Compound  Symmetry  Theory  Result
NaGdSe2  R-3m  r2SCAN+rVV10  bandgap pressure coefficient α_P -51.1 meV/GPa; calculated V(dE_g/dV) 2.15 eV; calculated a_V (lowest direct gap) 2.15 eV; logarithmic volume derivative of the magnetic moment 0.01; bulk modulus (K) 42.0 GPa
ZrH₂P₂O₆  P-3m1  r2SCAN+rVV10  bandgap pressure coefficient α_P -24.0 meV/GPa; calculated V(dE_g/dV) 0.57 eV; calculated a_V (lowest direct gap) 0.57 eV; bulk modulus (K) 23.8 GPa